Formula, Symmetry, Case, Method, Remark, Result
Y2O3, -, "C migration by the interstitial mechanism, bixbyite, charge +4", RPA+ on HSE06's orbitals, this method missed its lab check, activation energy for 3D migration 2.09 eV
(1 1 0)-oriented Al2Ag2Te3Se surface, C2, "Ag termination above Te, from the bulk band edges", DFT-HSE06, -, ionization energy 5.61 eV
Ruddlesden–Popper In2La2BaO7, -, "In_La, in the growth that favours it most", r2SCAN with HSE06 band edges, -, ΔHf (EF = E_VBM + Eg/2) 0.93 eV
(1 0 -2)-oriented KHC2O4 surface, P21/c, O termination above C, r2SCAN+rVV10, -, calculated surface band gap 2.79 eV